First-principles data

first transition state in the aqueous oxidation of the Ge-H bond of Ge(GeH3)(OH)2-H (a cluster model of germanium) by H2O2, 3 further explicit waters, etchant at 1 mol/L, multistep oxidation; at this point: Ge-O forms and 2 H transfers by B3LYP-D4/C-PCM → Ge-H distance (bond to the leaving group) 1.540 Å, magnitude of the imaginary frequency 727 cm-1, Ge-O distance (forming bond) 2.123 Å, angle between the forming bond and the bond to the leaving group 80 degrees
AlN(10-10), with one NH2 on each top Al and one H on each top N, loss peak (mostly the symmetric N-H stretch of weakly hydrogen-bonded NH2 bonded to Al) in the infrared difference spectrum (after less before, reacting groups only, field normal to the surface, 20 cm-1 line width) of the step N-H* + N-Hf(NH2)3* → (N)2Hf(NH2)2* + NH3 (earlier: HfCl4 binds at N-H and loses Cl as HCl, then NH3 replaces the grafted group's Cl with NH2, releasing HCl (three times)), 0.9 nm² cell by r2SCAN+rVV10 (remark: the product may have lower forms) → harmonic wavenumber 3462 cm-1
Ga-Zn-O in the amorphous phase (Ga:Zn at. ratio 5:1), Ga atom (bonded to 4 O at 1.80 to 1.87 Å), defect-free, melt-quenched sample 6 by r2SCAN with semicore states (remark: such values missed their lab check; a learned potential made the glass) → quadrupole coupling C_Q of ⁷¹Ga -17.0 MHz
α-cristobalite SiO2(101) terminated by 4.9 non-geminal single silanol groups per nm², reaction O-WCl3(OH)* + H2O → O-WCl2(OH)2* + HCl (co-reactant's ligand exchange; following O-H* + WCl5 → O-WCl4* + HCl and then O-WCl4* + H2O → O-WCl3(OH)* + HCl; the grafted W is bonded to one O and one OH of the surface), 1.63 nm² supercell by rev-vdW-DF2//r2SCAN+rVV10 (remark: r2SCAN+rVV10 missed its lab check on barriers; a higher saddle may lie on the way; a lower path may exist) → activation barrier (from the adsorbed state) 1.01 eV, transition-state energy (relative to the separated reactants) -0.09 eV, reverse barrier (from the adsorbed products) 0.12 eV, overall barrier (largest rise from any state to a later one, desorption included) 1.26 eV
rearranged form of fluorinated monoclinic HfO2(-111), with F, then modified (O replaced by 2 F: 0.8 per nm²), recoil ejection of HfF3 from the surface, kick along the outward normal to the group HfF3 as a whole, which has 3 Hf-F bonds to the surface and whose Hf lies 1.07 Å below the highest atom, 1.31 nm² cell at 0 K, one trajectory after a recoil of 9.752 eV by r2SCAN molecular dynamics (remark: may be off, as the trajectory didn't conserve energy well) → kinetic energy of the HfF3 along the normal (at 20.04 fs) 8.56 eV, kinetic energy of the HfF3 along the normal (at 38.04 fs) 7.07 eV, kinetic energy of the HfF3 along the normal (at 62.04 fs) 5.63 eV, kinetic energy of the HfF3 along the normal (at 86.04 fs) 4.81 eV, kinetic energy of the HfF3 along the normal (at 110.04 fs) 4.30 eV, kinetic energy of the HfF3 along the normal (at 137.04 fs) 3.91 eV
bixbyite-phase Y2O3 (111) surface after fluorination (3.1 × 10¹⁴ bridging F atoms/cm²), Mo atom (in ClMoO2; bonded to 2 O and Cl, and to O of the surface) of reacted MoO2Cl2 (split into ClMoO2 (on O and Y) and Cl (on Y)), adsorbate coverage of 0.52 per nm² by r2SCAN+rVV10 (remark: other products may be lower) → shortest bond length Mo-O 1.68 Å, longest bond length Mo-O 1.72 Å, bond length Mo-Cl 2.25 Å, bond length Mo-O (to the surface) 1.82 Å, height above the adsorbate-free surface's top heavy atom 1.5 Å
MgO, antimony replacing magnesium, charge state -1, free-carrier scattering neglected, defect concentration 1 × 10²⁰ cm⁻³ by HSE06 (partly with r2SCAN force constants) + T-matrix and Boltzmann transport (remark: the same calculation in r2SCAN missed its lab check on dopants that give free carriers; the defect's scattering is probably a little low; may not be converged in the phonon mesh) → reduction of the lattice thermal conductivity at 300 K 58 %, added thermal resistivity at 300 K 25 m K/kW
pristine (110) surface of rutile GeO2, ordered monolayer of the carboxylic acid C5H10O2 (R-COOH → RCOO* + H*, R = butyl, H* on a surface anion), packing density 4.2 molecules/nm², 3 per supercell by rev-vdW-DF2 (remark: this kind of calculation missed its lab check; sensitive to the slab's thickness; such tilts were far too large; protons moved, so the layer isn't quite the equation's product) → mean tilt of the tails from the surface normal 56.7 degrees
extra carbon atom in an interstitial position near the SiO2/SiC(1-100) boundary (4H polytype), 6.2 Å into the 4H-SiC from interface 2, bonded to 1 C + 2 Si at charge +2, bonded to 4 Si at charge -2, Fermi level at the VBM of 4H-SiC, against graphite by DFT-r2SCAN (remark: one site in one model; not checked against measurements) → formation energy (charge +2) 4.71 eV, formation energy (charge +1) 5.16 eV, formation energy (charge 0) 6.28 eV
Ta(NH)I3* → TaNI3* + H* on the N-terminated ε-TaN(10-11) surface by harmonic transition-state theory on optB88-vdW//rev-vdW-DF2 (remark: the same calculation in rev-vdW-DF2 missed its lab check on barriers; a pose with a barely broken bond is lower; further bonds break past the saddle) → log10 of the forward rate constant in s⁻¹ (200 °C) 1.7, log10 of the forward rate constant in s⁻¹ (300 °C) 3.7, log10 of the forward rate constant in s⁻¹ (400 °C) 5.0
SiMe3Cl adsorbed on bare amorphous Al2O3, coverage 0.90 per nm², reacted: split into SiC3H9 (on O) and Cl (on Al), 1 Si-Cl bond opened by ωB97M-V//r2SCAN+rVV10 (remark: not checked against measurements; one small patch, and a learned potential made the glass; other products may be lower) → reactive adsorption energy from the gas (negative if exothermic) -2.44 eV
layered hexagonal (held flat) AlN with Fe on 16.7% of the cation sites, stress-free, one quasi-random Al40Fe8N48 cell by r2SCAN+rVV10 (remark: not checked against measurements; an electronic state is unsure) → lattice constant a 3.318 Å, lattice constant c 4.158 Å
In-Ga-Zn oxide (amorphous, 10:1:1 metal atomic ratio), mean spectrum of 8 random O atoms, sample 7, generated by quenching, no defect introduced, smeared by 1 eV, energy axis anchored to the peak position measured for ZnO by r2SCAN with half a core hole (remark: such values missed their lab check; a learned potential made the glass) → onset of the O K-edge absorption (where the cross-section reaches 0.25 Mb) 531.34 eV, centroid of the O K-edge absorption (over 528 to 548 eV) 538.55 eV, peak energy of the O K-edge absorption (1st of 2 peaks) 533.5 eV, peak energy of the O K-edge absorption (2nd of 2 peaks) 538.9 eV
In-Ga-Zn oxide (amorphous, 1:4:1 metal atomic ratio), In atom (neighbours O at 2.02, 2.11, 2.13, 2.15 and 2.29 Å; nearest metal Ga at 2.91 Å; 5.43 Å from the defect) at an O vacancy holding one H (charge 0; as H on metal; the missing O was bonded to 1 In and 2 Ga; nearest metals Ga at 1.7 Å, Ga at 1.9 Å, In at 2.4 Å, Ga at 3.4 Å and Zn at 3.5 Å) by HSE06 on r2SCAN geometries (remark: not checked against measurements; a learned potential made the glass; it may ionize in a larger cell; this method's Ga and In couplings were 30 to 70% too small in two measured radicals; the isotropic part lacks core polarization; this form is never the stable one in HSE06) → isotropic ¹¹⁵In hyperfine coupling 181 MHz, principal ¹¹⁵In hyperfine value (smallest in size) 178 MHz, principal ¹¹⁵In hyperfine value (middle in size) 178 MHz, principal ¹¹⁵In hyperfine value (largest in size) 187 MHz
stibnite (Sb2S3), carbon replacing antimony, 4c Wyckoff site, 5 S neighbors, mean distance 2.70 Å by DD-RSH-CAM → distance from the C atom to its nearest neighbour, S (charge +1) 1.69 Å, displacement of the C atom from the lattice site (charge +1) 1.35 Å, distance from the C atom to its nearest neighbour, S (charge 0) 1.73 Å, displacement of the C atom from the lattice site (charge 0) 1.25 Å, distance from the C atom to its nearest neighbour, S (charge -1) 1.72 Å, displacement of the C atom from the lattice site (charge -1) 1.12 Å
reaction CH2CHCHCH2* + O* → CH2CHCHCH* + OH* on the Rh(100) surface by r2SCAN+rVV10//rev-vdW-DF2 (remark: not checked against measurements) → reaction energy (each species adsorbed separately) -0.04 eV
Mo (Im-3m), Ag-O pair (Ag on Mo's site and interstitial O), 108-site supercell, 2.11 Å apart, sharing no host neighbours, O beside 5 Mo by RPBE on rescaled r2SCAN geometries (remark: not checked against measurements; the interaction reaches far, so further shells and periodic images may matter) → binding energy (positive if they attract) 0.083 eV
Si(OH)2F–OSiH3 + H2O (aqueous Si–O cleavage, SiO2 cluster model), no explicit water beyond the model, etchant concentration 1 mol·L⁻¹, associative mechanism by LC-ωPBE-D3(BJ)/SMD//B3LYP-D4 (remark: this method missed its lab check; the change with temperature is unreliable) → log10 of the Eyring rate per bond in s⁻¹ (80 °C, in pure water) -6.4, log10 of the Eyring rate per bond in s⁻¹ (160 °C, in pure water) -3.8
rutile (TiO2), fluorine replacing oxygen neighboring fluorine replacing oxygen, charge 0, spin 1, about C2 symmetry, nucleus: Ti with 6 O at 1.91 to 2.00 Å, 3.56 Å from the atom with the most spin, mean of 2 alike by DFT-HSE06 (remark: hardly checked against measurements for such a metal; much of the isotropic part may be the PAW potential's error; the orbital term is left out, and may be large) → principal ⁴⁷Ti hyperfine value (smallest in size) -1.00 MHz, principal ⁴⁷Ti hyperfine value (middle in size) -1.16 MHz, principal ⁴⁷Ti hyperfine value (largest in size) -1.69 MHz, core-polarization part of the isotropic ⁴⁷Ti hyperfine coupling 0.54 MHz
amorphous In-Ga-Zn oxide (In:Ga:Zn = 3:1:2), In atom (bonded to 6 O; 3.97 Å from the defect) at an O vacancy with one H 3.3 Å away (charge -1; as H on metal; the missing O was bonded to 3 In and 1 Zn; the metals nearest to the vacant site are In at 1.7 Å, In at 2.1 Å, In at 2.5 Å, In at 2.7 Å and Zn at 3.7 Å) by DFT-r2SCAN (remark: not checked against measurements; a learned potential made the glass; it may ionize in a larger cell; metals trap two of the electrons, and in HSE06 such forms are almost never as stable as charge +1; without the cell's charged background, about 0.2 eV higher per unit of positive charge; with the core hole its sign may differ) → initial-state In 1s binding-energy shift (relative to its element's mean in the defect-free film) -0.20 eV, initial-state In 1s binding-energy shift (relative to the same atom without the defect) 0.03 eV
Ru2Al3 (I4/mmm), V migration by the vacancy mechanism, on Al's site, paired with a vacancy of Al by PBEsol on r2SCAN geometries (remark: the same calculation in r2SCAN missed its lab check) → activation energy of diffusion at a fixed vacancy concentration 0.89 eV
GaP, phosphorus vacancy neighboring nitrogen replacing phosphorus, charge +3, atom: Ga with 1 N at 1.95 Å and 2 P at 2.34 Å, 2.0 Å from the defect by PBEsol ΔSCF on r2SCAN geometries (remark: such values missed their lab check, which had only other elements; one k-point can split like atoms by about 0.3 eV; less sure, as charge may have moved towards the hole) → core-level Ga 2p binding-energy shift (relative to the perfect crystal) 1.56 eV
CH3C(CH)N adsorbed on Al/Cu-terminated θ-CuAl2(101) by optB88-vdW//rev-vdW-DF2 (remark: the same calculation in rev-vdW-DF2 missed its lab check; the surface itself rearranges) → formation energy (against CH4(g), NH3(g) and H2(g)) 2.41 eV
KTaO3 (Pm-3m), ideal cubic perovskite by DFT-PBEsol → lattice constant a 3.987 Å [experimental value: a = 3.989 Å (single crystal)]
GaN, phosphorus replacing nitrogen neighboring calcium replacing gallium, net magnetization 1 μB (q = +2), 0 μB (q = +1), metastable geometry for q = +1 by HISS (remark: it has rearranged away from the named sites; one charge is never the lowest (negative U); this method missed its lab check) → transition level above valence band (+2/+1) 1.12 eV, transition level below conduction band (+2/+1) 2.94 eV
gas-phase insertion pathway from Nb(CH3)3Cl2 + SiF2 to Nb(SiF2CH3)(CH3)2Cl2 by CCSD(T)//ωB97X-D3(BJ) (remark: the same calculation in ωB97M-V missed its lab check on activation energies; its basis overbinds saddles with such heavy atoms, so the barrier is probably too low) → activation enthalpy at 298 K (from separated reactants, singlet path) -3.3 kJ/mol
carbon-doped oxide (SiCOH) with one CH3 for every three Si (amorphous Si30C10O55H30 model), reaction Si-O + CH3OH → Si-OCH3 + H-O of one molecule with one Si-O bond, at one 1.63 Å bond selected for a low product energy, attacked Si coordinated by 3 O and 1 C, leaving O by 2 Si, Si–O–Si angle 151° by r2SCAN on r2SCAN+rVV10 geometries (remark: not checked against measurements; the glass is a bond-switching model) → energy of the molecule beside the bond before it reacts (relative to the free gas and the empty glass) 0.12 eV
short-circuited TiN(111)/Al0.67Sc0.33N(0001)/TiN(111) capacitor with a wurtzite film and Ti-terminated electrodes, 8 cation planes thick, ordered alloy with zigzag chains of the rarer cation, rock-salt TiN strained to fit the film, abrupt single-domain model, with Sc in place of all the outermost cations at its top interface, polarized away from the top interface by LDA on r2SCAN+rVV10 geometries (remark: not checked against measurements; the electrode is strained by up to 5.6%; carriers spilled into the film in r2SCAN+rVV10, so barriers and fields reflect a pinned band edge, not the interface) → shift of the top interface's electron barrier from the stoichiometric interface's -1.12 eV
Si(111), with one H on each top Si atom, then modified (added H: 6.9 per nm²), recoil ejection of H from the surface, kick along the outward normal to the H atom, which has 1 H-Si bond to the surface and is outermost, 1.15 nm² cell at 0 K by r2SCAN molecular dynamics (remark: this method missed its lab check on differences between elements' cohesive energies; from the kinematics of one elastic head-on hit from behind, so not a sputtering threshold) → minimum He ion energy to give the threshold recoil 6.43 eV, minimum Ne ion energy to give the threshold recoil 22.8 eV, minimum Ar ion energy to give the threshold recoil 43.0 eV, minimum Kr ion energy to give the threshold recoil 88.0 eV, minimum Xe ion energy to give the threshold recoil 137 eV, minimum electron energy to give the threshold recoil 1.90 keV
adsorbed HCl on the Ni-terminated δ-phase Ni2Si(100) slab (lattice parameters b < a < c) with a preadsorbed SiCl coverage of 3.8 nm⁻², supercell area of 1.05 nm² by rev-vdW-DF2 → net Bader charge on the adsorbate 0.04 e, work function change on adsorption -0.20 eV, highest harmonic wavenumber of the adsorbate 2440 cm-1
supported Nb_2 cluster on a single layer of MoTe2, lowest-energy isomer identified, without surface reaction by r2SCAN+rVV10 (remark: this method missed its lab check; rests on an intact structure that is metastable against reacting with the surface; the flat form isn't level) → binding energy per atom against isolated adatoms (positive if bound) 0.74 eV, energy to detach one atom as an isolated adatom 1.49 eV, energy per atom relative to the bulk metal 3.86 eV, binding energy per atom against free atoms (positive if bound) 2.90 eV
initially bare Au(100), after adsorbing 11.9 H per nm², 1.34 nm² cell by r2SCAN+rVV10 (remark: this method missed its lab check on level shifts) → work function 5.30 eV, change in work function from the unmodified surface 0.18 eV